DFT results

Ge3WN6 in Cm, No. 8 was studied in r²SCAN, where its calculated density equals 7.43 g/cm³, its energy above the convex hull of competing phases equals 231 meV per atom, its E_coh per atom equals 4.86 eV/atom and its DOS at EF equals 0.03 per eV per atom.